When C on N's site with added H near the interface of Al2O3 on GaN(0001) (4.1 Å into the GaN from interface 1, the Ga face, (0001), of GaN against Al2O3) is calculated with HISS (remark: one site in one model; shallow levels aren't counted), the stable charge with the Fermi level at the VBM of GaN is 1 e and the stable charge with the Fermi level at the CBM of GaN is 0.00 e. When V_Ga near the interface of pseudomorphic Al0.25Ga0.75N on GaN(0001) (4.2 Å into the Al0.25Ga0.75N from interface 1, the Ga face, (0001), of GaN against Al0.25Ga0.75N, at a site bonded to 4 N) is calculated with r2SCAN (remark: one site in one model; shallow levels aren't counted; the defect moves or rebonds away from this site), the stable charge with the Fermi level at the VBM of GaN is 3 e and the stable charge with the Fermi level at the CBM of GaN is -3 e. When an N vacancy with added H and F near the interface of Si3N4 on the polar faces of GaN (1.2 Å into the amorphous Si3N4 from interface 1, the Ga face, (0001), of GaN against Si3N4) is calculated with HISS (remark: one site in one model; shallow levels aren't counted), the stable charge with the Fermi level at the VBM of GaN is 3 e and the stable charge with the Fermi level at the CBM of GaN is 1 e. When nitrogen vacancy near the SiO2/GaN(1-100) interface (3.3 Å into the GaN from interface 1, at a site bonded to 4 Ga) is calculated with r2SCAN (remark: one site in one model; shallow levels aren't counted), the stable charge with the Fermi level at the VBM of GaN is 3 e and the stable charge with the Fermi level at the CBM of GaN is 1 e. We ran HSE06 on nitrogen vacancy near the Al2SiO5/GaN(0001) interface (0.8 Å into the GaN from interface 2, the N face, (000-1), of GaN against Al2SiO5, at a site bonded to 3 Ga + 1 Si) (remark: one site in one model; shallow levels aren't counted; includes a wider rearrangement of the stack) and found that its stable charge with the Fermi level at the VBM of GaN is 3 e and its stable charge with the Fermi level at the CBM of GaN is 1 e.